Computed values

At the HISS level, the (100) surface of Sr2CoWO6 in I4/m (11.0 Å film) (remark: not the ground state; doubtful: this k-mesh is coarse for a metal) shows an electron affinity of 3.3 eV.